{"compound": "Pd4AlGe3", "space_group": "Cm", "method": "DFT-r2SCAN", "D_calc [g/cm3]": 8.55, "formation energy with respect to competing phases [meV/atom]": 149, "crystal binding energy relative to isolated atoms [eV/atom]": 4.35, "density of states at the Fermi energy [per eV per atom]": 0.33}
{"compound": "tetragonal Si2Y3", "space_group": "P4/mbm", "method": "DFT (LDA)", "average volume per atom [Å^3/atom]": 22}
{"compound": "V8Ga", "space_group": "C2/m", "method": "DFT-r2SCAN", "site magnetic moment (max.) [μ_B]": 1.13, "volume magnetization μ0M [T]": 0.00, "magnitude of the spin polarization at the Fermi level [%]": 0.00}
{"compound": "monoclinic Ge2KLuO6", "space_group": "C2/c", "method": "DFT-r2SCAN", "D_calc [g/cm3]": 5.41, "formation energy with respect to competing phases [meV/atom]": -7, "crystal binding energy relative to isolated atoms [eV/atom]": 5.44}
{"compound": "monoclinic BaS3Sn2", "space_group": "P21/m", "system": "Na interstitial defect (Na_i)", "method": "the study of a defect in DD-RSH-CAM (with r2SCAN+rVV10's lattice and size correction)", "donor level below the CBM (DD-RSH-CAM) [eV]": 0.35, "EA − E_VBM of the defect (DD-RSH-CAM) [eV]": 1.66, "deepest defect level from the nearest band edge (DD-RSH-CAM) [eV]": 0.35}
{"compound": "monoclinic BaF10Te2", "space_group": "C2/c", "method": "r2SCAN+rVV10", "heat of formation [eV/atom]": -2.8}
{"compound": "orthorhombic NiSb2", "space_group": "Pnnm", "method": "DFT-r2SCAN", "D_calc [g/cm3]": 7.92, "formation energy with respect to competing phases [meV/atom]": -22, "crystal binding energy relative to isolated atoms [eV/atom]": 3.44, "density of states at the Fermi energy [per eV per atom]": 0.42, "experiment": "density = 8 g/cm³ (nisbite, calculated from X-ray cell)"}
{"compound": "Mg3RhSn", "space_group": "Cmcm", "method": "DFT-r2SCAN", "elastic shear modulus [GPa]": 35, "modulus of elasticity in tension [GPa]": 90}